bond scission in a free IrCl(PF3)2 molecule to form IrCl(PF3) and PF3
functional: B2GP-PLYP-D3(BJ)//ωB97X-D3(BJ)
remark: not checked against measurements; includes a large, rough spin-orbit shift
bond dissociation energy at 0 K: 2.91 eV

gas-phase dissociation Nb(NtBu)H3 → NbH3 + NtBu
functional: PBE0-D3(BJ)//ωB97X-D3(BJ)
remark: not checked against measurements; a structure keeps a stray imaginary mode
bond dissociation energy at 0 K: 5.78 eV